First-principles data

## Hf2FeIn [P4/mmm]
mBEEF results
remark: doubtful: it includes the strain energy of another functional's geometry
heat of formation: -0.24 eV/atom

## CdHg2Se3 [Cc], (010) slab, 6.5 Å film
r2SCAN results
mean NN distance: 2.615 Å
vertical distance between the film's topmost and bottommost nuclei: 4.719 Å
shortest interatomic distance d_min: 2.605 Å

## Ti8GaC4 [C2/m]
LDA results
density of electronic states g(E) within roughly 0.4 eV on either side of the Fermi level: 0.636 states/eV per atom

## ordered Cd0.5Zn0.5O [P2], Y_Zn defect (site 2 of 2), 1 in 6
TM results
remark: doubtful: it includes the strain energy of another functional's geometry
energy of substitution: -4.36 eV

## Ba3Al4 [Immm], (010) slab, 12.7 Å film
HSE06 results
remark: doubtful: it includes the strain energy of another functional's geometry
surface energy per unit area: 0.69 J/m^2

## Nb3S4 [P63/m], B_S defect (6-fold site), 1 in 16
r2SCAN+D3(BJ)+SOC results
density of electronic states g(E) within roughly 0.4 eV on either side of the Fermi level: 0.397 states/eV per atom

## RuCuAl2 [Fm-3m], (110) slab, 8.4 Å film
r2SCAN results
WF: 4.79 eV

## KScS2 [R-3m], (11-20) slab, 9.5 Å film
HISS results
calculated Eg: 3.23 eV

## TiTa2Ru5Al2 [P4/mmm], (110) slab, 8.7 Å film
r2SCAN results
surface energy per unit area: 2.58 J/m^2

## NiPS [Pca21], V_Ni^{0} defect, 24-atom cell, from the pure elements
PET-OMat-S (machine-learned potential) results
formation enthalpy: 2.18 eV

## VNiP [P-62m], Se_P defect (3-fold site), 1 in 9
LDA results
density of electronic states g(E) within roughly 0.4 eV on either side of the Fermi level: 0.964 states/eV per atom

## FeC6Sn2N6 [P-3], atomically thin sheet, 1 layer
rev-vdW-DF2+U results
E_vac − E_CBM: 1.90 eV

## HfCo4Ag [F-43m], Pb_Ag defect, 1 in 4
MACE-MPA-0 (machine-learned potential) results
energy of substitution: 0.58 eV

## BaSr2CaSb2O [I4mm], (100) slab, 12.3 Å film
r2SCAN results
surface energy per unit area: 0.74 J/m^2

## LaPtPdAl2 [P4/nmm], Al_Pt^{0} defect, 30-atom cell, from the pure elements
r2SCAN+SOC results
remark: doubtful: it includes the strain energy of another functional's geometry
formation enthalpy: 1.97 eV

## Cu2VSe2S2 [Cmm2]
rev-vdW-DF2 results
calculated Eg: 0.00 eV

## Y8SiTe3Se3 [R-3m], Se_Te^{0} defect, 30-atom cell, from the pure elements
rev-vdW-DF2 results
remark: doubtful: it includes the strain energy of another functional's geometry
formation enthalpy: -0.87 eV

## HfZr2SnS8 [P3m1], Cl_S defect (site 1 of 8), 1 in 24
revTPSS results
remark: doubtful: it includes the strain energy of another functional's geometry
energy of substitution: -0.03 eV

## Co2B [I4/mcm], (100) slab, 4.9 Å film
CHGNet 0.3.0 (machine-learned potential) results
surface energy per unit area: 2.25 J/m^2

## Ta3Ni [Pm-3n], neutral Ni vacancy, 32-atom cell, Ni-rich
SevenNet-l3i5 (machine-learned potential) results
formation enthalpy: 3.25 eV

## Ga6AlN7 [I-4m2], C_N defect (site 2 of 4), 14.3% C
PBEsol results
remark: doubtful
net spin magnetization integrated over the cell: 0.429 Bohr magnetons
largest atomic spin magnetic moment: 0.253 Bohr magnetons

## SnPt4Se10 [P-3m1], neutral Se-on-Pt antisite (site 2 of 2), 45-atom cell, from the pure elements
HSE06+D3(BJ) results
remark: doubtful: it includes the strain energy of another functional's geometry
formation enthalpy: 2.08 eV

## TlAt [Fm-3m], V_Tl^{0} defect, 32-atom cell, Tl-rich
TM results
remark: doubtful: it includes the strain energy of another functional's geometry
formation enthalpy: 1.51 eV

## MgCuAs [P63mc], (10-10) surface, 7.1 Å film
BEEF-vdW results
VBM depth below vacuum: 4.53 eV

## CaAuAs [P31m]
HSE06 results
calculated energy of the lowest unoccupied state relative to the highest occupied state: 0.000 eV

## Au3AgSn3 [R-3]
PBEsol results
remark: without LO-TO splitting
highest optical phonon frequency at Γ: 157 cm^-1

## TlSe-type In0.5Ga0.5Te [I4/mcm], Ge_Te defect, 1 in 16
MACE-MPA-0 (machine-learned potential) results
energy of substitution: 1.55 eV

## CaNi2P4 [Fddd], (010) slab, 6.9 Å film
r2SCAN results
surface energy per unit area: 1.07 J/m^2

## Sc6Te3SeS2 [C2/m], (010) slab, 5.8 Å film
r2SCAN results
surface energy per unit area: 0.95 J/m^2

## LaGa2Al4 [Cmmm], (100) slab, 10.6 Å film
LDA results
density of electronic states g(E) within roughly 0.2 eV on either side of the Fermi level: 0.437 states/eV per atom

## Mo2ReSSe5 [Cm]
PET-OMat-S (machine-learned potential) results
remark: doubtful: it includes the strain energy of another functional's geometry
heat of formation: -0.55 eV/atom

## Sc4CNO2 [I4/mmm], neutral O vacancy, 40-atom cell, from the pure elements
r2SCAN results
formation enthalpy: 7.05 eV